{"compound": "Fm-3m Pt(111) on P-3m1 La2O2S(01-11)", "method": "r2SCAN+rVV10", "remark": "this method failed a lab check: work of separation", "work of separation W_sep [J m-2]": 1.56}
{"compound": "tetragonal Mo₂N(001)/cubic SrTiO₃(100) interface", "method": "r2SCAN+rVV10 with HSE06 band edges", "remark": "this method failed a lab check: a barrier's change between two metals on one substrate", "φBn [eV]": 0.200, "φBp [eV]": 3.14}
{"compound": "1L-Mo₀.₅W₀.₅S₂/1L-WSeS", "method": "r2SCAN+rVV10 with HSE06 band edges", "CBM of Mo₀.₅W₀.₅S₂ relative to WSeS [eV]": 0.00400}
{"compound": "Re(0001)/Ta₂C(0001) interface", "method": "r2SCAN+rVV10", "work of separation W_sep [J m-2]": 5.76, "Wad (capped at 2γ_metal) [J m-2]": 5.76, "contact angle [°]": 37.3, "equilibrium interface separation deq [Å]": 2.37}
{"compound": "face-centered cubic Pt(111)/cubic ZnS(111)A, coincidence cell 3", "method": "r2SCAN+rVV10", "minimum interfacial distance [Å]": 2.21, "interface dipole Δ [eV]": 0.0163}
{"compound": "PbY₂TiTa₂O₁₂", "space_group": "P2₁", "method": "DFT (r2SCAN)", "crystal density [g/cm3]": 7.42, "formation energy ΔEcp relative to the most competing phases [meV atom⁻¹]": 24, "crystal binding energy relative to isolated atoms [eV atom⁻¹]": 6.72}
{"compound": "(331)-oriented C15 ErPt₂ surface", "method": "DFT (r2SCAN)", "E_surf [J m-2]": 1.64}
{"compound": "NiAl(110) contact to monolayer Sb₂Te₃", "method": "r2SCAN+rVV10 with HSE06 band edges", "remark": "the sheet didn't stay whole; this method failed a lab check: a barrier's change between two contacts, against spectra", "φBn [eV]": -0.116, "φBp [eV]": 0.850}